r2SCAN meta-GGA gives ScSbO3 (P-31c) a net magnetic moment μ of 0.00 μB/atom.
r2SCAN meta-GGA predicts that NaYMnWO6 (P-1) has a net magnetic moment μ of 0.00 μB/atom.
r2SCAN meta-GGA gives the Sm-Ni-Ga compound SmNiGa4 (Cmcm) (remark: 4f moments left out) a net magnetic moment μ of 0.00 μB/atom.
r2SCAN meta-GGA predicts that ZrGeTe (P4/nmm) has a net magnetic moment μ of 0.00 μB/atom.
r2SCAN meta-GGA predicts that the Co-Pt compound Co4Pt (I4/m) has a net magnetic moment μ of 1.61 μB/atom.
r2SCAN meta-GGA predicts that ruthenium zinc hydride (RuZn3H) (Imma) has a net magnetic moment μ of 0.00 μB/atom.
r2SCAN meta-GGA gives Mg2HfNi (Cmcm) a net magnetic moment μ of 0.00 μB/atom.
r2SCAN meta-GGA gives ZnBe3Te4 (Pmn21) a net magnetic moment μ of 0.00 μB/atom.
r2SCAN meta-GGA gives Sc3Hf2N5 (R-3m) a net magnetic moment μ of 0.00 μB/atom.
HSE06 hybrid DFT gives lanthanum yttrium oxide (La3YO6) (R-3) a net magnetic moment μ of 0.00 μB/atom.
r2SCAN meta-GGA predicts that AgTiRuO6 (Cmmm) has a net magnetic moment μ of 0.00 μB/atom.
r2SCAN meta-GGA predicts that thallium zirconium oxide (Tl2ZrO3) (Cmcm) has a net magnetic moment μ of 0.00 μB/atom.
r2SCAN meta-GGA predicts that hafnium aluminum carbide (HfAl8C7) (R3m) has a net magnetic moment μ of 0.00 μB/atom.
r²SCANh predicts that Ga16BiAs15 (P3m1) has a net magnetic moment μ of 0.00 μB/atom.
r2SCAN meta-GGA gives GdMgBO4 (P21/c) a net magnetic moment μ of 0.00 μB/atom.
r²SCAN+rVV10 predicts that FeRh2S4 (Fd-3m) (remark: the magnetic order is undecided) has a net magnetic moment μ of 0.00 μB/atom.
r²SCAN+U predicts that Tl2W3O12 (Pbcn) has a net magnetic moment μ of 0.00 μB/atom.
r2SCAN meta-GGA gives hafnium oxide (Hf12O23) (C2) a net magnetic moment μ of 0.00 μB/atom.
r2SCAN meta-GGA predicts that tungsten silicide (W5Si3) (P4/nmm) has a net magnetic moment μ of 0.00 μB/atom.
DFT (PBEsol) predicts that Sc6Mg2B8F (P3m1) has a net magnetic moment μ of 0.00 μB/atom.
r2SCAN meta-GGA predicts that Ba35GdGe15AsO4 (Pm) (remark: the magnetic order is undecided) has a net magnetic moment μ of 0.16 μB/atom.
r²SCAN+rVV10 gives (AsH3)(H2S)3(As4S4)4 (P1) a net magnetic moment μ of 0.00 μB/atom.
r2SCAN meta-GGA gives uranium zirconium carbide (UZrC2) (P4/mmm) a net magnetic moment μ of 0.00 μB/atom.
r²SCAN+rVV10 predicts that AlAsS (Pbam) has a net magnetic moment μ of 0.00 μB/atom.